Computed values

- amorphous HfO2 film surface with an areal OH density of 6.7/nm², reaction O-H* + Hf(NMe2)4 → O-Hf(NMe2)3* + HNMe2 (Hf(NMe2)4 = tetrakis(dimethylamido)hafnium) at a full inhibitor layer of ethanol (bound by EtOH + OH* → C2H5O* + H2O; 5.9 per nm²), less one molecule per cell,, lateral cell area: 1.19 nm²: r2SCAN+rVV10 (remark: not checked against measurements; one patch of a glass that a learned potential made) ΔE_rxn (separated reactants → adsorbed products) -0.39 eV
- surface reaction TiBr4* + AlCl2* → AlBrCl2* + TiBr3* on the Al-terminated γ-TiAl(110) surface: r2SCAN+rVV10//rev-vdW-DF2 (remark: this method puts whole depositions too far uphill; the energy of spin polarization is rev-vdW-DF2's; the slab's lower magnetic state isn't used) ΔE_r (each adsorbed species calculated separately) 0.20 eV
- MoOCl4* decomposition to MoOCl3* + Cl* over Mo/N-terminated β-Mo2N(001): optB88-vdW//rev-vdW-DF2 (remark: this method puts whole depositions too far uphill) ΔE_r (each adsorbed species calculated separately) -0.96 eV
- bare W(110) surface, reaction MoO2Cl2 → MoOCl2* + O* at a full inhibitor layer of acetylacetone (enol) (bound by Hacac → C5H7O2* + ½ H2; 2.7 per nm²), lateral cell area: 1.48 nm²: r2SCAN+rVV10 (remark: not checked against measurements) ΔE_rxn (separated reactants → adsorbed products) -3.41 eV
- Ti(NH)Br4(ads) → Ti(NH)Br3(ads) + Br(ads) on TiN(100) with mixed N/Ti termination: RPBE//rev-vdW-DF2 (remark: this method puts whole depositions too far uphill) ΔE_r (each adsorbed species calculated separately) -0.87 eV
- elementary step SiI3N(C(CH3)(NCH3))(CH3)* → SiI2N(C(CH3)(NCH3))(CH3)* + I* on CoSi(100) with mixed Co/Si termination: rev-vdW-DF2 (remark: not checked against measurements; a lower, chelated state may have been missed) ΔE_r (each adsorbed species calculated separately) -1.83 eV
- Ru(CH3C(CH2)CC(CH2)CH3)* → Ru* + CH3C(CH2)CC(CH2)CH3* on Ru(10-11): RPBE//rev-vdW-DF2 (remark: this method puts whole depositions too far uphill) ΔE_r (each adsorbed species calculated separately) -0.52 eV
- amorphous Al2O3 film surface with an areal OH density of 7.2/nm², reaction [C4H12NSi]* + Ru(tmm)(CO)3 → [C4H12NSi]Ru(tmm)(CO)2* + CO (Ru(tmm)(CO)3 = tricarbonyl(trimethylenemethane)ruthenium) at a full inhibitor layer of bis(dimethylamino)dimethylsilane (bound by SiMe2(NMe2)2 + H* → SiC4H12N* + C2H7N; 1.8 per nm²), less one molecule per cell,, lateral cell area: 1.11 nm²: r2SCAN+rVV10 (remark: not checked against measurements; one patch of a glass that a learned potential made; the slab has a lower form) ΔE_rxn (separated reactants → adsorbed products) 0.46 eV, overall reaction energy, separated reactants to separated products 0.72 eV
- amorphous SiO2 (densified), reaction Si-O + HF → Si-F + H-O of one molecule with one Si-O bond, breaking one 1.65 Å bond, chosen for its low saddle-point energy, between an attacked Si with 4 O ligands and a leaving O linking 2 Si at an angle of 123°: r2SCAN on r2SCAN+rVV10 geometries (remark: the same calculation in r2SCAN+rVV10 missed its lab check on reaction energies; the glass is a bond-switching model) product-state energy with the free molecule plus empty glass as the zero of energy (negative = more stable) -1.07 eV
- bare Mo(110) surface, reaction C3H7Si* → C3H7* + Si* at a full inhibitor layer of trichloro(propyl)silane (bound by Si(nPr)Cl3 → SiC3H7* + 3 Cl*; 2.0 per nm²), lateral cell area: 1.54 nm²: optB88-vdW//r2SCAN+rVV10 (remark: r2SCAN+rVV10 missed its lab check on layers' densities and losses; other bonds change too; the products may lie far above their lowest places) reaction energy to the adsorbed products 1.38 eV
- hydroxylated ZrO2(-111) in the monoclinic phase, with 4.5 bridging OH/nm², reaction MoCl5 → MoCl4* + Cl* at a full inhibitor layer of acetylacetone (enol) (bound by Hacac + OH* → C5H7O2* + H2O; 3.0 per nm²), lateral cell area: 1.33 nm²: r2SCAN+rVV10 (remark: not checked against measurements) ΔE_rxn (separated reactants → adsorbed products) -0.06 eV
- amorphous Si3N4 with 4.3 NH2 and 4.3 NH per nm², etch step (*N)2(*NH)SiF + HF(g) → (*N)2SiF2 + *NH2 (HF breaking the Si-N back bond (to *NH)), at the Si that starts bonded to F at 1.61, N at 1.70, N at 1.78 and N at 1.82 Å, whose 1.70 Å bond breaks, 1.16 nm² cell: RPBE//r2SCAN+rVV10 (remark: not checked against measurements; one patch of a glass that a learned potential made; one site of one small amorphous model; other bonds change too; the surface is metastable, as it has a lower form) reaction energy E_rxn of product formation at the best site located, referenced to infinitely separated reactants 1.63 eV
- otherwise H-covered Si(001)-2×1 with rebonded SB steps, reaction C2H4(g) → C2H4* (addition to dangling bonds; one C atom bonds to each site) at two neighbouring rebonded atoms at a step's foot (bare Si and bare Si), 4.73 nm² cell: rev-vdW-DF2//r2SCAN+rVV10 (remark: not checked against measurements) reaction energy relative to the separated reactants -2.59 eV
- amorphous GeS2, reaction Ge-S + HF → Ge-F + H-S of one molecule with one Ge-S bond, at one 2.25 Å bond picked for a low transition state, with the attacked Ge bonded to 4 S, and the leaving S to 2 Ge at an angle of 104° to the bond: r2SCAN on r2SCAN+rVV10 geometries (remark: the same calculation in r2SCAN+rVV10 missed its lab check on reaction energies; a learned potential made the glass; other bonds change too; includes a lasting rearrangement of the glass) product-state energy with the free molecule plus empty glass as the zero of energy (negative = more stable) -0.44 eV
- H-covered silicon (001) surface with 2×1 periodicity, apart from the reaction site, containing one subsurface Ge atom just under the reaction site, reaction Cl* + H* → HCl(g) (recombinative desorption) at neighbouring atoms of two dimers in one row (Si-Cl and Si-H), 2.36 nm² slab cell: rev-vdW-DF2//r2SCAN+rVV10 (remark: not checked against measurements) overall reaction energy, products separated 3.11 eV, ΔE_rxn (adsorbed products, before desorption) 2.85 eV, energy needed to release the adsorbed product into the gas phase 0.25 eV
- the reaction Ru(acac)2(CO)* → Ru(acac)2* + CO* on Ru/Si-terminated CsCl-type RuSi(110), acac: acetylacetonate: optB88-vdW//rev-vdW-DF2 (remark: this method puts whole depositions too far uphill) ΔE_r (each adsorbed species calculated separately) -0.16 eV
- reaction HfI* + H* → Hf* + HI* on Si-terminated HfSi(210) (axes b < c < a): r2SCAN+rVV10//rev-vdW-DF2 (remark: this method puts whole depositions too far uphill) ΔE_r (each adsorbed species calculated separately) 2.54 eV
- the reaction Al(Me-amd)I2* → AlI2* + Me-amd* on Al/Ir-terminated IrAl(110), Me-amd: N,N'-dimethylacetamidinate: rev-vdW-DF2 (remark: this method puts whole depositions too far uphill; an adsorbate has partly split) ΔE_r (each adsorbed species calculated separately) 0.23 eV
- the reaction Ni(tmeda)Cl* + Al(CH3)3Cl* → Ni(tmeda)(CH3)Cl* + Al(CH3)2Cl* on Al/Ni-terminated NiAl(110), tmeda: tetramethylethylenediamine: r2SCAN+rVV10//rev-vdW-DF2 (remark: this method puts whole depositions too far uphill; a bond is so stretched that an adsorbate may be little more than its pieces) ΔE_r (each adsorbed species calculated separately) 0.11 eV
- otherwise H-terminated Ge(001)-(2×1), reaction Ga(CH3)2* + H* → GaCH3* + CH4(g) (elimination from an adsorbed fragment; the group's CH3 leaves with the other site's H) at neighbouring atoms of two dimers in one row (Ge-Ga(CH3)2 and Ge-H), 2.56 nm² slab cell: ωB97M-V//r2SCAN+rVV10 (remark: not checked against measurements) overall reaction energy, products separated 0.42 eV, ΔE_rxn (adsorbed products, before desorption) 0.38 eV, energy needed to release the adsorbed product into the gas phase 0.04 eV
- dissociation of adsorbed CHCN into adsorbed CH and CN on the Al-terminated RuAl(100) surface: optB88-vdW//rev-vdW-DF2 (remark: not checked against measurements) ΔE_r (each adsorbed species calculated separately) 1.05 eV
- O-transfer step from adsorbed OC(O)CFO to the Cu(111) surface, OC(O)CFO* → CFC(O)O* + O*: rev-vdW-DF2 (remark: not checked against measurements) ΔE_r (each adsorbed species calculated separately) 1.82 eV
- surface reaction TaBr5* + SiH3* ⟶ TaBr4* + SiH3Br* on the Si-terminated TaSi2(10-12) slab: optB88-vdW//rev-vdW-DF2 (remark: this method puts whole depositions too far uphill) ΔE_r (each adsorbed species calculated separately) 0.35 eV
- Ta(NH3)Br5* dissociation to Ta(NH3)Br4* + Br* over ε-TaN(10-11) with N termination: optB88-vdW//rev-vdW-DF2 (remark: this method puts whole depositions too far uphill) ΔE_r (each adsorbed species calculated separately) -3.44 eV
- elementary step NiCl2(ads) + Si(ads) → NiCl(ads) + SiCl(ads) on the Si-terminated (111) surface of NiSi2: rev-vdW-DF2 (remark: this method puts whole depositions too far uphill) ΔE_r (each adsorbed species calculated separately) -0.33 eV
- NH2NH(ads) → NHNH(ads) + H(ads) on HfN(100) with mixed Hf/N termination: r2SCAN+rVV10//rev-vdW-DF2 (remark: not checked against measurements; the program warned about an electronic state) ΔE_r (each adsorbed species calculated separately) -0.49 eV
- carbon-bridged OSG (SiCOH) with bridging CH2:O = 1:3 (model Si32C16O48H32), reaction Si-O + HF → Si-F + H-O of one molecule with one Si-O bond, a single 1.62 Å bond, picked for its low TS energy, between the attacked Si (bound to 3 O, 1 C) and the leaving O (bound to 2 Si, bond angle 127°): r2SCAN on r2SCAN+rVV10 geometries (remark: the same calculation in r2SCAN+rVV10 missed its lab check on reaction energies; the glass is a bond-switching model; the attacked bond doesn't fully break) product-state energy with the free molecule plus empty glass as the zero of energy (negative = more stable) 0.22 eV
- hydrogen-passivated silicon (001) 2×1 surface at +3.0% strain parallel to the surface, reaction C (second layer) + Si (top layer) → C (top layer) + Si (second layer) (direct exchange between the top two layers; the two bonded atoms swap places directly, with no adatom or vacancy to help), 2.51 nm² slab cell: HSE06-D3(BJ)//r2SCAN+rVV10 (remark: not checked against measurements) energy of the products relative to the reactants -0.72 eV
- CH3CHCH3* → CH3CCH3* + H* on the Si-terminated C54-TiSi2(111) surface: RPBE//rev-vdW-DF2 (remark: not checked against measurements) ΔE_r (each adsorbed species calculated separately) 0.80 eV
- reaction HiPr-amd* → iPr-amd* + H* on Si-terminated CoSi2(111), HiPr-amd: N,N'-diisopropylacetamidine, iPr-amd: N,N'-diisopropylacetamidinate: r2SCAN+rVV10//rev-vdW-DF2 (remark: not checked against measurements) ΔE_r (each adsorbed species calculated separately) -0.52 eV
- reaction SiI3* → SiI2* + I* on Si-terminated ZrSi2(021) (axes c < a < b): RPBE//rev-vdW-DF2 (remark: not checked against measurements) ΔE_r (each adsorbed species calculated separately) -0.99 eV
- I atom transfer from adsorbed MoI4 to the Si-terminated (112) surface of tetragonal MoSi2, leaving MoI3*: RPBE//rev-vdW-DF2 (remark: this method puts whole depositions too far uphill) ΔE_r (each adsorbed species calculated separately) -2.13 eV